Crystal	Theory	Remark	Result
on Co(0001), the step Co(cyclo-CCHCHCHCH)(a) → Co(a) + cyclo-CCHCHCHCH(a)	harmonic transition-state theory on optB88-vdW//rev-vdW-DF2	the same calculation in rev-vdW-DF2 missed its lab check on barriers; the saddle has no imaginary mode on a rigid slab	base-10 logarithm of the forward reaction rate constant in s⁻¹ at 200 °C 4.9; base-10 logarithm of the forward reaction rate constant in s⁻¹ at 300 °C 6.3; base-10 logarithm of the forward reaction rate constant in s⁻¹ at 400 °C 7.2; log10(k_rev/s⁻¹) at 300 °C, per site at unit coverages 11.2
CH₂NH₂* → CH₂NH* + H* on Ru(101̄1)	harmonic transition-state theory on RPBE//rev-vdW-DF2	-	base-10 logarithm of the forward reaction rate constant in s⁻¹ at 200 °C 4.6; base-10 logarithm of the forward reaction rate constant in s⁻¹ at 300 °C 6.0; base-10 logarithm of the forward reaction rate constant in s⁻¹ at 400 °C 7.1; log10(k_rev/s⁻¹) at 300 °C, per site at unit coverages 1.0
reaction Ir(MeCp)* → Ir(cyclo[C(CH2)CHCHCHCH])* + H* on Ir(211)	harmonic transition-state theory on RPBE//rev-vdW-DF2	-	base-10 logarithm of the forward reaction rate constant in s⁻¹ at 200 °C 5.9; base-10 logarithm of the forward reaction rate constant in s⁻¹ at 300 °C 7.0; base-10 logarithm of the forward reaction rate constant in s⁻¹ at 400 °C 7.8; log10(k_rev/s⁻¹) at 300 °C, per site at unit coverages 2.4
surface reaction C5H5* + O* → cyclo[CCHCHCHCH]* + OH* over Mo(321)	harmonic transition-state theory on optB88-vdW//rev-vdW-DF2	the same calculation in rev-vdW-DF2 missed its lab check on barriers	base-10 logarithm of the per-site forward rate constant in s⁻¹ at 200 °C and unit coverages 0.9; base-10 logarithm of the per-site forward rate constant in s⁻¹ at 300 °C and unit coverages 3.0; base-10 logarithm of the per-site forward rate constant in s⁻¹ at 400 °C and unit coverages 4.5; log10(k_rev/s⁻¹) at 300 °C, per site at unit coverages 7.3
splitting of SiCl₂OH* into SiCl₂* and OH* on the tetragonal MoSi₂(112) surface with silicon as the outermost layer	harmonic transition-state theory on optB88-vdW//rev-vdW-DF2	the same calculation in rev-vdW-DF2 missed its lab check on barriers	base-10 logarithm of the forward reaction rate constant in s⁻¹ at 200 °C 12.3; base-10 logarithm of the forward reaction rate constant in s⁻¹ at 300 °C 12.4; base-10 logarithm of the forward reaction rate constant in s⁻¹ at 400 °C 12.5; log10(k_rev/s⁻¹) at 300 °C, per site at unit coverages 10.3
the reaction Rh(cyclo[CCHCHCHCH])(CH2CHCHCH2)* → Rh(CH2CHCHCH2)* + cyclo[CCHCHCHCH]* on Rh(211)	harmonic transition-state theory on optB88-vdW//rev-vdW-DF2	the same calculation in rev-vdW-DF2 missed its lab check on barriers; no saddle, and the path may rise further	base-10 logarithm of the forward reaction rate constant in s⁻¹ at 200 °C 7.2; base-10 logarithm of the forward reaction rate constant in s⁻¹ at 300 °C 8.2; base-10 logarithm of the forward reaction rate constant in s⁻¹ at 400 °C 8.9; log10(k_rev/s⁻¹) at 300 °C, per site at unit coverages 7.0
surface reaction H₂* + O* → OH* + H* on the W(110) surface	harmonic transition-state theory on r2SCAN+rVV10//rev-vdW-DF2	the same calculation in rev-vdW-DF2 missed its lab check on barriers	base-10 logarithm of the per-site forward rate constant in s⁻¹ at 200 °C and unit coverages 1.5; base-10 logarithm of the per-site forward rate constant in s⁻¹ at 300 °C and unit coverages 3.5; base-10 logarithm of the per-site forward rate constant in s⁻¹ at 400 °C and unit coverages 4.8; log10(k_rev/s⁻¹) at 300 °C, per site at unit coverages 6.5
reaction (Cp)* → cyclo[CCHCHCHCH]* + H* on Ni/Si-terminated NiSi(010) (axes b < a < c)	harmonic transition-state theory on r2SCAN+rVV10//rev-vdW-DF2	the same calculation in rev-vdW-DF2 missed its lab check on barriers; a much lower path may exist	base-10 logarithm of the forward reaction rate constant in s⁻¹ at 200 °C -2.5; base-10 logarithm of the forward reaction rate constant in s⁻¹ at 300 °C 0.5; base-10 logarithm of the forward reaction rate constant in s⁻¹ at 400 °C 2.6; log10(k_rev/s⁻¹) at 300 °C, per site at unit coverages 1.1
CH₃C(N)NC(CH₂)O* → CH₃C(N)NC(CH)O* + H* on Cu(111)	harmonic transition-state theory on rev-vdW-DF2	this method missed its lab check on barriers	base-10 logarithm of the forward reaction rate constant in s⁻¹ at 200 °C 0.5; base-10 logarithm of the forward reaction rate constant in s⁻¹ at 300 °C 2.7; base-10 logarithm of the forward reaction rate constant in s⁻¹ at 400 °C 4.3; log10(k_rev/s⁻¹) at 300 °C, per site at unit coverages 8.4
surface reaction CHC_ads → CH_ads + C_ads over Ni(111)	harmonic transition-state theory on RPBE//rev-vdW-DF2	-	base-10 logarithm of the forward reaction rate constant in s⁻¹ at 200 °C -1.1; base-10 logarithm of the forward reaction rate constant in s⁻¹ at 300 °C 1.3; base-10 logarithm of the forward reaction rate constant in s⁻¹ at 400 °C 3.1; log10(k_rev/s⁻¹) at 300 °C, per site at unit coverages 5.8
H abstraction from adsorbed cyclo[CH₂CH₂CH₂CHCH] giving adsorbed cyclo[CH₂CH₂CHCHCH] and adsorbed H on Si-terminated C54-TiSi₂(111)	harmonic transition-state theory on rev-vdW-DF2	this method missed its lab check on barriers	base-10 logarithm of the forward reaction rate constant in s⁻¹ at 200 °C 4.2; base-10 logarithm of the forward reaction rate constant in s⁻¹ at 300 °C 5.8; base-10 logarithm of the forward reaction rate constant in s⁻¹ at 400 °C 7.0; log10(k_rev/s⁻¹) at 300 °C, per site at unit coverages 7.5; log10 of the reactive sticking coefficient at 300 °C -5.8
elementary step AlH(CH₃)Cl* → AlH(CH₃)* + Cl* at the Al/Ir-terminated (110) surface of IrAl	harmonic transition-state theory on r2SCAN+rVV10//rev-vdW-DF2	the same calculation in rev-vdW-DF2 missed its lab check on barriers; a bond is so stretched that an adsorbate may be little more than its pieces	base-10 logarithm of the forward reaction rate constant in s⁻¹ at 200 °C 10.6; base-10 logarithm of the forward reaction rate constant in s⁻¹ at 300 °C 10.9; base-10 logarithm of the forward reaction rate constant in s⁻¹ at 400 °C 11.2; log10(k_rev/s⁻¹) at 300 °C, per site at unit coverages 11.6
*Al(CH₃)₂BrCl + *TiBr₃ → *Ti(CH₃)Br₃ + *Al(CH₃)BrCl on Al-terminated Al₃Ti(110)	harmonic transition-state theory on optB88-vdW//rev-vdW-DF2	the same calculation in rev-vdW-DF2 missed its lab check on barriers; the program warned about an electronic state; the saddle is only one stage's, and another may be higher; DFT didn't follow the whole path	base-10 logarithm of the per-site forward rate constant in s⁻¹ at 200 °C and unit coverages 2.2; base-10 logarithm of the per-site forward rate constant in s⁻¹ at 300 °C and unit coverages 3.9; base-10 logarithm of the per-site forward rate constant in s⁻¹ at 400 °C and unit coverages 5.1